{"compound": "Ti2PtSiGe", "space_group": "I4/m", "method": "PET-OMat-S (machine-learned potential)", "shear sound speed (polycrystalline) [km s⁻¹]": 3.129, "Debye temperature from elastic wave velocities [K]": 416.3}
{"compound": "tetragonal Au4Ni", "space_group": "I4/mmm", "method": "DFT (r2SCAN)", "cell volume per atom [Å3/atom]": 16}